DFT results

| compound | system | functional | remark | Ns↑ − Ns↓ in the atom's PAW sphere [electrons] | atomic p spin population (PAW sphere) [electrons] |
|---|---|---|---|---|---|
| amorphous InGaZnO4 of low density (4.75 g/cm³) | O atom (neighbours Ga at 1.81 Å (which has 3 O), Ga at 1.89 Å (4 O), In at 2.20 Å (5 O); 3.29 Å from the defect) at an O vacancy (charge +1; the missing O was bonded to 2 In and 1 Ga; nearest metals In at 1.8 Å, Ga at 2.0 Å, Zn at 3.0 Å, In at 3.1 Å and Ga at 3.4 Å) | LAK on r2SCAN geometries | a learned potential made the glass; this form is never the stable one in HSE06 | 0.003 | 0.061 |